Simulation summary

When Y5AgGa4 [P4/mmm, tetragonal] is calculated with DFT (r2SCAN), the lightness (L*) is 82, the CIELAB a* (+ red, − green) is 0.00, the b* (CIELAB color) is 0.00 and the CIE 1976 a,b chroma is 0.00.

We ran DFT (r2SCAN) on Hf3Zn2Ga2 [Immm, orthorhombic] and found that its lightness (L*) is 73, its CIELAB a* (+ red, − green) is 1, its b* (CIELAB color) is 2 and its CIE 1976 a,b chroma is 2.

When AgAu7Ga2Sn2 [I4/mmm, tetragonal] is calculated with DFT (r2SCAN), the lightness (L*) is 91, the CIELAB a* (+ red, − green) is -2, the b* (CIELAB color) is 4 and the CIE 1976 a,b chroma is 4.

When Ru3Ir5 [Cmmm, orthorhombic] is calculated with DFT (r2SCAN), the lightness (L*) is 89, the CIELAB a* (+ red, − green) is 1, the b* (CIELAB color) is 0.00 and the CIE 1976 a,b chroma is 1.